DFT results

## Nb2B2C [P-6m2]
r2SCAN meta-GGA results
shear modulus G: 193 GPa
Young's modulus (Y): 477 GPa

## NaCaTa2O4F [P-6c2]
r2SCAN meta-GGA results
shear modulus G: 88 GPa
Young's modulus (Y): 217 GPa

## Ni4BeSi [C2/m]
r2SCAN meta-GGA results
shear modulus G: 95 GPa
Young's modulus (Y): 249 GPa

## Ta8WOsSb2 [P4mm]
r2SCAN+rVV10 results
shear modulus G: 52 GPa
Young's modulus (Y): 134 GPa

## CuCrTiS4 [P4122]
r2SCAN+rVV10 results
shear modulus G: 42 GPa
Young's modulus (Y): 111 GPa

## K5SnP3 [P21/c]
r2SCAN+rVV10 results
shear modulus G: 12 GPa
Young's modulus (Y): 30 GPa

## Ho2ZnIn3 [P3m1]
r2SCAN meta-GGA results
shear modulus G: 46 GPa
Young's modulus (Y): 114 GPa

## CuHg [Pm-3m]
r2SCAN+rVV10 results
shear modulus G: 24 GPa
Young's modulus (Y): 68 GPa

## Ta8W [P-31m]
r2SCAN meta-GGA results
shear modulus G: 72 GPa
Young's modulus (Y): 193 GPa

## WOsB2 [P-6m2]
r2SCAN meta-GGA results
shear modulus G: 212 GPa
Young's modulus (Y): 527 GPa

## Ti3O4 [C2/m]
r2SCAN+U results
shear modulus G: 81 GPa
Young's modulus (Y): 207 GPa

## CsAsP2O7 [C2]
r2SCAN meta-GGA results
shear modulus G: 11 GPa
Young's modulus (Y): 29 GPa

## Cu2MnIn [Fm-3m]
r2SCAN meta-GGA results
shear modulus G: 37 GPa
Young's modulus (Y): 101 GPa

## Sc2Zr3Sn3B [P63/mcm]
r2SCAN meta-GGA results
shear modulus G: 76 GPa
Young's modulus (Y): 182 GPa

## ThVO4Br [Cmcm]
r2SCAN+rVV10 results
shear modulus G: 30 GPa
Young's modulus (Y): 82 GPa

## Ca3Pr5Zn4 [P4/mmm]
r2SCAN meta-GGA results
shear modulus G: 21 GPa
Young's modulus (Y): 52 GPa